{"compound": "BaF2", "space_group": "P-62m, no. 189", "method": "PET-MAD-S 1.6 (machine-learned potential)", "E_form [eV per atom]": -4.20, "measured": "BaF2 (Fm-3m): formation enthalpy = -1209 kJ/mol (298 K)"}
{"compound": "Ba2Pd2Si3Ge3", "space_group": "C2, no. 5", "method": "r²SCAN", "E_form [eV per atom]": -0.53}